First-principles data

Calculations on C2Nb4PSb in P-6m2 with r2SCAN yield a single-crystal elastic constant C11 of 325 GPa, a single-crystal elastic constant C12 of 118 GPa, a single-crystal elastic constant C13 of 150 GPa, a single-crystal elastic constant C33 of 342 GPa and a single-crystal elastic constant C44 of 129 GPa.

With r2SCAN, we obtain for BaCaAlF7 in P2/c a single-crystal elastic constant C44 of 24.1 GPa, a single-crystal elastic constant C55 of 24.0 GPa, a single-crystal elastic constant C66 of 41.0 GPa, a single-crystal elastic constant C15 of -5.7 GPa, a single-crystal elastic constant C25 of 6.0 GPa and a single-crystal elastic constant C35 of -4.3 GPa.

With r2SCAN, we obtain for Pd7Si2Sr3 in R-3m a single-crystal elastic constant C11 of 121 GPa, a single-crystal elastic constant C12 of 58.4 GPa, a single-crystal elastic constant C13 of 69.7 GPa, a single-crystal elastic constant C33 of 160 GPa, a single-crystal elastic constant C44 of 32.0 GPa and a single-crystal elastic constant C14 of 8.5 GPa.

With r²SCAN+rVV10, we obtain for C10H10N4O in Cc a single-crystal elastic constant C44 of 6.9 GPa, a single-crystal elastic constant C55 of 3.3 GPa, a single-crystal elastic constant C66 of 5.7 GPa, a single-crystal elastic constant C15 of -1.9 GPa, a single-crystal elastic constant C25 of 1.3 GPa and a single-crystal elastic constant C35 of -3.1 GPa.

Calculations on AlFe6Y12 in Im-3 with r2SCAN yield a single-crystal elastic constant C11 of 87.2 GPa, a single-crystal elastic constant C12 of 37.5 GPa and a single-crystal elastic constant C44 of 31.0 GPa.

Calculations on Al2CaSe4 in Cccm with r²SCAN+rVV10 yield a single-crystal elastic constant C11 of 119 GPa, a single-crystal elastic constant C12 of 21.2 GPa, a single-crystal elastic constant C13 of 21.1 GPa, a single-crystal elastic constant C22 of 64.8 GPa, a single-crystal elastic constant C23 of 18.3 GPa and a single-crystal elastic constant C33 of 69.2 GPa.

With r²SCAN+U, we obtain for weberite-type Ba2O7U2 a single-crystal elastic constant C44 of 58.2 GPa, a single-crystal elastic constant C55 of 44.1 GPa and a single-crystal elastic constant C66 of 67.4 GPa.

With r2SCAN, we obtain for Hf2CrPt in P4/mmm a single-crystal elastic constant C11 of 238 GPa, a single-crystal elastic constant C12 of 138 GPa, a single-crystal elastic constant C13 of 113 GPa, a single-crystal elastic constant C33 of 265 GPa, a single-crystal elastic constant C44 of 71.7 GPa and a single-crystal elastic constant C66 of 68.6 GPa.

With r2SCAN, we obtain for AlLa2S6Sc in P2_1/c a single-crystal elastic constant C11 of 111 GPa, a single-crystal elastic constant C12 of 65.3 GPa, a single-crystal elastic constant C13 of 56.9 GPa, a single-crystal elastic constant C22 of 132 GPa, a single-crystal elastic constant C23 of 61.7 GPa and a single-crystal elastic constant C33 of 142 GPa.

Calculations on Al3Ga2Y2 in C2/m with r2SCAN yield a single-crystal elastic constant C11 of 165 GPa, a single-crystal elastic constant C12 of 38.0 GPa, a single-crystal elastic constant C13 of 43.9 GPa, a single-crystal elastic constant C22 of 157 GPa, a single-crystal elastic constant C23 of 61.2 GPa and a single-crystal elastic constant C33 of 136 GPa.

With r2SCAN, we obtain for ordered Ba0.125Sr0.125Ca0.75 in P-6m2 a single-crystal elastic constant C11 of 22.8 GPa, a single-crystal elastic constant C12 of 14.4 GPa, a single-crystal elastic constant C13 of 5.4 GPa, a single-crystal elastic constant C33 of 36.9 GPa and a single-crystal elastic constant C44 of 5.9 GPa.

With r2SCAN, we obtain for B10Nd2Ni in Pbam a single-crystal elastic constant C44 of 118 GPa, a single-crystal elastic constant C55 of 122 GPa and a single-crystal elastic constant C66 of 200 GPa.

Calculations on BiIrO8Y2 in Cmmm with r2SCAN yield a single-crystal elastic constant C11 of 361 GPa, a single-crystal elastic constant C12 of 19.8 GPa, a single-crystal elastic constant C13 of 143 GPa, a single-crystal elastic constant C22 of 280 GPa, a single-crystal elastic constant C23 of 80.7 GPa and a single-crystal elastic constant C33 of 345 GPa.

With r2SCAN, we obtain for Ag3Au3In2 in Pmmm a single-crystal elastic constant C44 of 33.7 GPa, a single-crystal elastic constant C55 of 41.5 GPa and a single-crystal elastic constant C66 of 21.1 GPa.

With r2SCAN, we obtain for CaGe4In2Ir4 in I-42m a single-crystal elastic constant C11 of 267 GPa, a single-crystal elastic constant C12 of 58.8 GPa, a single-crystal elastic constant C13 of 113 GPa, a single-crystal elastic constant C33 of 239 GPa, a single-crystal elastic constant C44 of 99.8 GPa and a single-crystal elastic constant C66 of 63.0 GPa.

With r2SCAN, we obtain for Ag2Y5 in C2/c a single-crystal elastic constant C44 of 21.8 GPa, a single-crystal elastic constant C55 of 24.1 GPa, a single-crystal elastic constant C66 of 17.7 GPa, a single-crystal elastic constant C15 of 9.6 GPa, a single-crystal elastic constant C25 of -1.4 GPa and a single-crystal elastic constant C35 of 7.1 GPa.

Calculations on C18H12CuIN6S2 in P-1 with r²SCAN+rVV10 yield a single-crystal elastic constant C45 of 0.4 GPa, a single-crystal elastic constant C46 of -0.5 GPa and a single-crystal elastic constant C56 of -1.5 GPa.

With r²SCAN+rVV10, we obtain for C13H17N3O in Cc a single-crystal elastic constant C46 of -0.7 GPa.

With r2SCAN, we obtain for CuO8RhS2 in C2/m a single-crystal elastic constant C46 of 13.7 GPa.

Calculations on Ba3Bi2InO9 in P-3m1 with r2SCAN yield a single-crystal elastic constant C11 of 225 GPa, a single-crystal elastic constant C12 of 77.1 GPa, a single-crystal elastic constant C13 of 83.6 GPa, a single-crystal elastic constant C33 of 220 GPa, a single-crystal elastic constant C44 of 79.9 GPa and a single-crystal elastic constant C14 of -8.4 GPa.

With r2SCAN, we obtain for Ni3Sb2Te2 in Cm a single-crystal elastic constant C44 of 46.1 GPa, a single-crystal elastic constant C55 of 42.5 GPa, a single-crystal elastic constant C66 of 38.3 GPa, a single-crystal elastic constant C15 of -11.9 GPa, a single-crystal elastic constant C25 of -2.1 GPa and a single-crystal elastic constant C35 of -5.5 GPa.

With r2SCAN, we obtain for AgCrO6Te in Cc a single-crystal elastic constant C46 of -2.4 GPa.

Calculations on Cu2HfSe2S in C2/m with r2SCAN yield a single-crystal elastic constant C46 of 1.7 GPa.

Calculations on Cu2Ga2IrNiTi2 in P-4m2 with r2SCAN yield a single-crystal elastic constant C11 of 277 GPa, a single-crystal elastic constant C12 of 91.2 GPa, a single-crystal elastic constant C13 of 171 GPa, a single-crystal elastic constant C33 of 200 GPa, a single-crystal elastic constant C44 of 92.7 GPa and a single-crystal elastic constant C66 of 15.8 GPa.